DFT results

PtIr₃Ge₂Si₂ (Amm2, No. 38) by MACE-MPA-0 (machine-learned potential) → G_VRH 62.64 GPa, Hill-averaged Young's modulus 168.9 GPa, isotropic Poisson ratio (VRH) 0.348, polycrystalline P-wave velocity 4.395 km/s, speed of sound (shear waves, polycrystal) 2.123 km/s, Debye temperature from elastic constants 291.1 K